| compound | symmetry | case | functional | average outward relaxation of the first-neighbor shell around the defect [Å] | greatest distance moved by any host atom [Å] |
|---|---|---|---|---|---|
| NaAlSi | Cmme | neutral Si vacancy, under -1% of biaxial strain in the (110) plane, 24-atom cell | PBE | -0.042 | 0.055 |
| La5O9Y | Cm | V_O^0 (site 4 of 9), 45-atom cell | r2SCAN | 0.091 | 0.143 |
| BMgNaO3 | C2/c | V_Na^0, 36-atom cell | r2SCAN | 0.061 | 0.103 |
| Cd3S5Zn2 | Cm | V_Zn^0 (site 2 of 2), 30-atom cell | PBE | 0.028 | 0.119 |
| MoP4Ta2W | Amm2 | V_Ta^0 (site 1 of 2), 24-atom cell | r2SCAN | -0.063 | 0.081 |
| carborundum (SiC) | Imm2 | V_Si^0, under +2.25% of biaxial strain in the (110) plane, 32-atom cell | PBE | 0.216 | 0.245 |
| delta′-Ti2N | I41/amd | neutral Ti vacancy, 30-atom cell | PBEsol | 0.033 | 0.118 |
| AlGaO3 | R-3 | V_Ga^0, 40-atom cell | PBEsol | 0.133 | 0.182 |
| SSe3W2 | P-3m1 | W_Se^0 (site 1 of 3), 36-atom cell | rev-vdW-DF2 | -0.097 | 0.097 |
| Pt2Al3 | P-3m1 | neutral Al vacancy (6-fold site), 30-atom cell | PBE | -0.034 | 0.040 |
| In2AlAs3 | I-4m2 | neutral In vacancy, 30-atom cell | PBE | -0.339 | 0.434 |
| theta-Al2O3 | C2/m | neutral O vacancy (site 2 of 3), 30-atom cell | PBEsol | -0.080 | 0.149 |
| filled skutterudite Fe4LaSb12 | - | V_Fe^0, 34-atom cell | PBE | 0.005 | 0.025 |
| C3HfTa2 | P-3m1 | V_Ta^0, 24-atom cell | PBEsol | 0.054 | 0.067 |
| Ge3Si5Sn6 | P1 | Sn_Si^0 (next to 2 Si and 2 Sn), 28-atom cell | r2SCAN | 0.172 | 0.187 |
| CuLiS8Zr4 | I-4m2 | V_S^0 (next to 1 Cu and 3 Zr), 28-atom cell | PBE | 0.458 | 0.578 |